Q: What does r²SCAN+rVV10//rev-vdW-DF2 give for P2 adsorbed on Si-terminated C54-TiSi2(111) (remark: the same calculation in rev-vdW-DF2 missed its lab check; some starts fell apart, so it may be short-lived)?
A: The formation energy relative to PH₃(g) and H₂(g) is -1.30 eV.

Q: What does rev-vdW-DF2 give for CHCHC(C)O adsorbed on Mo(321) (remark: this method missed its lab check)?
A: The formation energy relative to CH₄(g), H₂O(g) and H₂(g) is 2.38 eV.

Q: What does HSE06 hybrid DFT give for F on O's site in amorphous In-Ga-Zn oxide (In:Ga:Zn = 1:2:1) (at an O site originally bonded to Ga at 1.84 Å, Ga at 1.87 Å, Zn at 2.33 Å, Fermi level at the conduction band minimum, against ½F2 and ½O2) (remark: a learned potential made the glass; not checked against measurements; one site in one model)?
A: The E_f (q = +1) is -1.14 eV.

Task: estimate the r²SCAN+rVV10//rev-vdW-DF2 result for the cyclic fragment cyclo[C(CCH₂)CCHCHCH] on Ru/Si-terminated RuSi(110) with CsCl-type structure (remark: the same calculation in rev-vdW-DF2 missed its lab check).
Answer: formation energy relative to CH₄(g) and H₂(g) 8.71 eV